Calculated properties

AgAlSnSe4 in I-4, As(Se) defect, 1 out of 20; HSE06 hybrid DFT; lattice constant a 6.014 Å; lattice constant c 10.76 Å; mean distance from the doped site to its 3 nearest neighbours 2.552 Å; change in volume per atom 0.239 %
Mo2Se3Te, sheet; r2SCAN meta-GGA; lattice constant a 3.378 Å; lattice constant b 5.841 Å; height between the outermost atoms 3.520 Å
TaWV2S8 in P-6m2, N(S) defect (site 4 of 4), 1 out of 24; rVV10; lattice constant a 3.245 Å; lattice constant c 24.40 Å; mean distance from the doped site to its 3 nearest neighbours 2.036 Å; change in volume per atom -0.778 %
TiFe2Rh, (110)-cut slab, ~8 Å thick; DFT (PBEsol) (remark: doubtful); lattice constant a 4.161 Å; lattice constant b 5.885 Å; mean distance to the nearest neighbour 2.477 Å; height between the outermost atoms 6.317 Å
trirutile WV2O6, Mg(W) defect, 1 out of 4; r2SCAN meta-GGA; lattice constant a 4.592 Å; lattice constant c 8.845 Å; mean distance from the doped site to its 6 nearest neighbours 2.076 Å; change in volume per atom -1.474 %
Y3Pt2AuZn3 in P31m, Mn substituting for Pt, 1 in 6; r2SCAN meta-GGA; lattice constant a 7.317 Å; lattice constant c 3.866 Å; mean distance from the doped site to its 9 nearest neighbours 2.907 Å; change in volume per atom 0.684 %
InGa5Sb6 in P2, P(Sb) defect (next to 3 Ga and 1 In), 1 out of 12; r2SCAN meta-GGA; lattice constant a 6.154 Å; lattice constant b 6.158 Å; lattice constant c 9.689 Å; mean distance from the doped site to its 4 nearest neighbours 2.480 Å; change in volume per atom -2.746 %
Pt2Ni3 in R-3m, Co substituting for Pt, 1 in 14; DFT (PBEsol); lattice constant a 2.637 Å; lattice constant c 30.99 Å; mean distance from the doped site to its 12 nearest neighbours 2.577 Å; change in volume per atom -1.142 %